formula & system & theory & remark & result \\
\hline
clean Ag(111) & ordered monolayer of the thiol C4H10S (R-SH → RS* + ½ H2, R = butyl), 3.97 molecules per nm², 2 per cell & rev-vdW-DF2 & without the metal adatoms that real thiolates bind & number of gauche defects in the chains 0 per cell; average number of bonds formed with the substrate 2.5 per molecule; bond length ⟨r(S_mol–Ag_surf)⟩ 2.61 Å \\
Si (001) (2×1 phase, H-capped elsewhere) & band of the symmetric Si-H stretch of SiH3 bonded to Si (one mode per cell) at the reacting site after the step Si2H6(g) → Si2H5* + H* (at the two atoms of one dimer (bare Si and bare Ge)), 2.4 nm² cell & r2SCAN+rVV10 & not checked against measurements; this method's intensities are noisy on Si and Ge, and weak ones by twofold or more; the product may have lower forms & IR band intensity per simulation cell (electric field along the surface normal) 0.2 km/mol \\
gaseous TaF3(OiPr) & name: trifluoro(isopropoxo)tantalum & ωB97M-V//ωB97X-D3(BJ) & not checked against measurements & adiabatic IP 6.43 eV \\
fluorine adatom on the (211) surface of rhodium & - & rev-vdW-DF2 & this method missed its lab check & ΔE_ads (negative for stable adsorption) -4.31 eV; E_form using HF gas and H2 gas as references -0.42 eV \\